At the transition-state theory on optB88-vdW//r²SCAN+rVV10 level, (ethylcyclopentadienyl)(pyrrolyl)ruthenium adsorbed on a full inhibitor layer of acetic acid (bound by AcOH + OH* → C2H3O2* + H2O; 0.7 per nm²) on methylated amorphous SiO2 with 2.8 × 10¹⁴ Si-CH3/cm² and 1.4 × 10¹⁴ OH/cm² (SiOCH model) (supercell area of 1.45 nm²) (remark: not checked against measurements; one patch of a glass that a learned potential made; the slab may have a lower form; with estimated vibrations) shows an Arrhenius activation energy Ea,des for desorption of the intact molecule, T = 250 °C of 0.74 eV, a 150 °C rate constant for desorption as the intact molecule, as log10(k/s⁻¹) of 9.1, a 250 °C rate constant for desorption as the intact molecule, as log10(k/s⁻¹) of 10.8 and a 350 °C rate constant for desorption as the intact molecule, as log10(k/s⁻¹) of 11.9.